Computed values

Crystal  Symmetry  Method  Result
BaAuBi  P6₃/mmc, no. 194  r2SCAN+rVV10  elastic constant (C11) 106 GPa; elastic constant (C12) 50.4 GPa; elastic constant (C13) 21.9 GPa; elastic constant (C33) 55.7 GPa; elastic constant (C44) 23.6 GPa
SiP₂S₆  R3, no. 146  r2SCAN+rVV10  elastic constant (C11) 118 GPa; elastic constant (C12) 28.8 GPa; elastic constant (C13) 0.7 GPa; elastic constant (C33) 37.1 GPa; elastic constant (C44) 7.3 GPa; elastic constant (C14) -0.8 GPa
In₂HfF₆  P-3m1, no. 164  DFT (r2SCAN)  elastic constant (C11) 28.5 GPa; elastic constant (C12) 8.3 GPa; elastic constant (C13) 7.2 GPa; elastic constant (C33) 13.3 GPa; elastic constant (C44) 10.8 GPa; elastic constant (C14) 2.7 GPa
SrNi4Sb12  Im-3  DFT (r2SCAN)  elastic constant (C11) 137 GPa; elastic constant (C12) 47.5 GPa; elastic constant (C44) 24.6 GPa
La₉In₃O₂  P-3m1, no. 164  DFT (r2SCAN)  elastic constant (C11) 91.9 GPa; elastic constant (C12) 32.6 GPa; elastic constant (C13) 31.7 GPa; elastic constant (C33) 83.9 GPa; elastic constant (C44) 25.2 GPa; elastic constant (C14) -1.0 GPa
TlHgCl₃  Pnma, no. 62  r2SCAN+rVV10  elastic constant (C11) 22.5 GPa; elastic constant (C12) 15.1 GPa; elastic constant (C13) 18.9 GPa; elastic constant (C22) 23.8 GPa; elastic constant (C23) 20.7 GPa; elastic constant (C33) 43.5 GPa
YBiO₃  C2/c, no. 15  DFT (r2SCAN)  elastic constant (C11) 130 GPa; elastic constant (C12) 27.9 GPa; elastic constant (C13) 61.0 GPa; elastic constant (C22) 93.3 GPa; elastic constant (C23) 44.7 GPa; elastic constant (C33) 164 GPa
La3Al3Si  Imm2  DFT (r2SCAN)  elastic constant (C11) 120 GPa; elastic constant (C12) 31.1 GPa; elastic constant (C13) 25.2 GPa; elastic constant (C22) 80.3 GPa; elastic constant (C23) 36.8 GPa; elastic constant (C33) 123 GPa
Mg₄Pd₃Ga  P4/mmm, no. 123  DFT (r2SCAN)  elastic constant (C11) 104 GPa; elastic constant (C12) 91.5 GPa; elastic constant (C13) 71.4 GPa; elastic constant (C33) 109 GPa; elastic constant (C44) 60.9 GPa; elastic constant (C66) 54.8 GPa
HfZr₂Cu₃Al₃  Amm2, no. 38  DFT (r2SCAN)  elastic constant (C11) 201 GPa; elastic constant (C12) 104 GPa; elastic constant (C13) 98.7 GPa; elastic constant (C22) 227 GPa; elastic constant (C23) 79.7 GPa; elastic constant (C33) 230 GPa
SrCO₃  P2₁/m, no. 11  DFT (r2SCAN)  elastic constant (C11) 113 GPa; elastic constant (C12) 61.4 GPa; elastic constant (C13) 52.3 GPa; elastic constant (C22) 157 GPa; elastic constant (C23) 24.5 GPa; elastic constant (C33) 92.7 GPa
LiPdAl2  Fm-3m  DFT (r2SCAN)  elastic constant (C11) 152 GPa; elastic constant (C12) 96.6 GPa; elastic constant (C44) 105 GPa
SrAg₂Ga₂  P4/nmm, no. 129  DFT (r2SCAN)  elastic constant (C11) 92.1 GPa; elastic constant (C12) 31.1 GPa; elastic constant (C13) 57.9 GPa; elastic constant (C33) 83.1 GPa; elastic constant (C44) 26.4 GPa; elastic constant (C66) 17.7 GPa
TaRu₃  Pm-3m, no. 221  DFT (r2SCAN)  elastic constant (C11) 418 GPa; elastic constant (C12) 241 GPa; elastic constant (C44) 185 GPa
Ag₂ZrSe₃  P1, no. 1  DFT (r2SCAN)  elastic constant (C44) 23.0 GPa; elastic constant (C55) 15.9 GPa; elastic constant (C66) 12.1 GPa; elastic constant (C14) -0.1 GPa; elastic constant (C15) 0.7 GPa; elastic constant (C16) -1.2 GPa
TiWAs4  Cm  DFT (r2SCAN)  elastic constant (C11) 326 GPa; elastic constant (C12) 55.5 GPa; elastic constant (C13) 59.1 GPa; elastic constant (C22) 233 GPa; elastic constant (C23) 77.1 GPa; elastic constant (C33) 257 GPa
CaMgO₂  Pmmn, no. 59  DFT (r2SCAN)  elastic constant (C11) 273 GPa; elastic constant (C12) 68.4 GPa; elastic constant (C13) 63.9 GPa; elastic constant (C22) 244 GPa; elastic constant (C23) 77.2 GPa; elastic constant (C33) 285 GPa
CsV3O6(SeO3)2  P63  DFT (r2SCAN)  elastic constant (C11) 99.9 GPa; elastic constant (C12) 47.2 GPa; elastic constant (C13) 19.8 GPa; elastic constant (C33) 39.2 GPa; elastic constant (C44) 22.1 GPa
K2US3  C2/m  r2SCAN+rVV10  elastic constant (C46) 8.9 GPa
Pr₂(C₂O₄)₃·6H₂O  P-1, no. 2  r2SCAN+rVV10  elastic constant (C44) 28.5 GPa; elastic constant (C55) 17.4 GPa; elastic constant (C66) 9.2 GPa; elastic constant (C14) 10.0 GPa; elastic constant (C15) -12.1 GPa; elastic constant (C16) 9.9 GPa
Bi₂Sn₃S₆  C2/m, no. 12  r2SCAN+rVV10  elastic constant (C44) 14.9 GPa; elastic constant (C55) 18.5 GPa; elastic constant (C66) 39.5 GPa; elastic constant (C15) -2.3 GPa; elastic constant (C25) -2.5 GPa; elastic constant (C35) -2.3 GPa
Sc₃Pt₂Zn  P-3m1, no. 164  DFT (r2SCAN)  elastic constant (C11) 197 GPa; elastic constant (C12) 95.7 GPa; elastic constant (C13) 84.4 GPa; elastic constant (C33) 199 GPa; elastic constant (C44) 37.0 GPa; elastic constant (C14) -11.5 GPa
K₃AlSe₃  P2₁/c, no. 14  r2SCAN+rVV10  elastic constant (C46) -2.9 GPa
ZrZn₄  Fm-3m, no. 225  DFT (r2SCAN)  elastic constant (C11) 148 GPa; elastic constant (C12) 76.9 GPa; elastic constant (C44) 81.9 GPa